Calculated properties

indium zinc oxide (amorphous, 1 In per 3 Zn), Zn atom (neighbours O at 1.94, 1.99, 2.01 and 2.09 Å; H at 2.18 Å; nearest metal Zn at 2.69 Å; 2.18 Å from the defect) at interstitial H (charge 0; as H on metal; nearest metals Zn at 1.9 Å, Zn at 2.2 Å, Zn at 2.7 Å, Zn at 2.7 Å and Zn at 2.9 Å) by LAK on r2SCAN geometries (remark: a learned potential made the glass; the isotropic part lacks core polarization; this form is never the stable one in HSE06) => isotropic ⁶⁷Zn hyperfine coupling -24.7 MHz, principal ⁶⁷Zn hyperfine value (smallest in size) -22.2 MHz, principal ⁶⁷Zn hyperfine value (middle in size) -24.4 MHz, principal ⁶⁷Zn hyperfine value (largest in size) -27.4 MHz
a-InGaZnO₄ model prepared by cooling at 3 K/ps, Zn atom (neighbours O at 1.98, 1.99, 2.02 and 2.09 Å; H at 1.77 Å; nearest metal In at 2.97 Å; 1.77 Å from the defect) at interstitial H (charge 0; as H on metal; nearest metals Zn at 1.8 Å, Ga at 2.1 Å, Ga at 2.4 Å, Ga at 2.6 Å and Ga at 3.3 Å) by LAK on r2SCAN geometries (remark: a learned potential made the glass; the structure isn't a minimum in HSE06; the isotropic part lacks core polarization; this form is never the stable one in HSE06) => isotropic ⁶⁷Zn hyperfine coupling -40.4 MHz, principal ⁶⁷Zn hyperfine value (smallest in size) -23.3 MHz, principal ⁶⁷Zn hyperfine value (middle in size) -46.6 MHz, principal ⁶⁷Zn hyperfine value (largest in size) -51.2 MHz